{"compound": "CuZnSeS", "space_group": "R3m", "method": "DFT-r2SCAN", "wavelength of the dip in R(λ) [nm]": 560, "dip reflectance [%]": 4}
{"compound": "RuRhP", "space_group": "#216", "method": "DFT-r2SCAN", "wavelength of the dip in R(λ) [nm]": 520, "dip reflectance [%]": 47}
{"compound": "Y₅GeS₄", "space_group": "#87", "method": "DFT-r2SCAN", "wavelength of the dip in R(λ) [nm]": 660, "dip reflectance [%]": 14}
{"compound": "Tl₃Pb₂BiSe₆", "space_group": "#12", "method": "r2SCAN+rVV10", "wavelength of the dip in R(λ) [nm]": 680, "dip reflectance [%]": 32}